{"compound": "orthorhombic Si5O4N4", "space_group": "Pmn21", "method": "r2SCAN", "bulk modulus K [GPa]": 152}